Calculations on TiTaNb (P3m1) with r²SCAN yield an elastic anisotropy index Aᵁ of 0.22.
With r2SCAN+U, we obtain for BaMo(PO4)2 (P-3) an elastic anisotropy index Aᵁ of 0.74.